First-principles data

HSE06+D3(BJ) run on W vacancy near the interface of amorphous HfO2 on monolayer WS2, 3.1 Å into monolayer WS2 from interface 2, site bonded to 6 S (remark: one site in one model; one charge is only metastable; includes a wider rearrangement of the stack; not converged with the cell's size; a broken-symmetry spin state; this method missed its lab check) finished: transition level above valence band of monolayer WS2 (+4/+3) = -0.33 eV, transition level below conduction band of monolayer WS2 (+4/+3) = 2.40 eV, transition level above valence band of amorphous HfO2 (+4/+3) = 1.02 eV, transition level below conduction band of amorphous HfO2 (+4/+3) = 4.54 eV